DFT results

Task: estimate the DFT (r2SCAN) result for the hafnium zirconium carbide HfZr2C3 (P-3m1).
Answer: modulus of rigidity 179 GPa and Young's modulus 428 GPa

Task: estimate the DFT (r2SCAN) result for the scandium telluride Sc3Te4 (Cmmm).
Answer: modulus of rigidity 34 GPa and Young's modulus 82 GPa

Q: What does DFT (r2SCAN) give for ErPtGe (Pnma)?
A: The modulus of rigidity is 61 GPa and the Young's modulus is 159 GPa.

Task: estimate the r2SCAN+rVV10 result for the Sr-Au compound Sr7Au5 (C2/m).
Answer: modulus of rigidity 13 GPa and Young's modulus 34 GPa

Q: What does DFT (r2SCAN) give for Zr4GaC2 (Cmcm)?
A: The modulus of rigidity is 103 GPa and the Young's modulus is 255 GPa.

Task: estimate the DFT (r2SCAN) result for NbVCr (Imma).
Answer: modulus of rigidity 83 GPa and Young's modulus 218 GPa

Task: estimate the r2SCAN+rVV10 result for In2TeS2 (I41md).
Answer: modulus of rigidity 13 GPa and Young's modulus 33 GPa

Task: estimate the DFT (r2SCAN) result for CaMgZn4 (F-43m).
Answer: modulus of rigidity 21 GPa and Young's modulus 57 GPa

Task: estimate the DFT (r2SCAN) result for the barium gallium germanide Ba2GaGe (Amm2).
Answer: modulus of rigidity 19 GPa and Young's modulus 46 GPa

Task: estimate the DFT (PBEsol) result for antifluorite AsRh2.
Answer: modulus of rigidity 83 GPa and Young's modulus 222 GPa

Q: What does DFT (r2SCAN) give for Ag5Cr2F12 (P-1)?
A: The modulus of rigidity is 8 GPa and the Young's modulus is 23 GPa.

Task: estimate the DFT (r2SCAN) result for the titanium nitride Ti4N (C2/m).
Answer: modulus of rigidity 91 GPa and Young's modulus 228 GPa

Q: What does r2SCAN+rVV10 give for ordered In0.75Al0.25Bi (P-43m)?
A: The modulus of rigidity is 18 GPa and the Young's modulus is 48 GPa.

Q: What does r2SCAN+U give for macedonite (lead titanate)?
A: The modulus of rigidity is 43 GPa and the Young's modulus is 108 GPa.
When it is measured, the Young's modulus is 81 GPa (298 K).

Q: What does r2SCAN+rVV10 give for MgSnO3 (R3c)?
A: The modulus of rigidity is 100 GPa and the Young's modulus is 252 GPa.

Q: What does DFT (r2SCAN) give for the titanium aluminum oxide Ti3Al2O (P4132)?
A: The modulus of rigidity is 112 GPa and the Young's modulus is 271 GPa.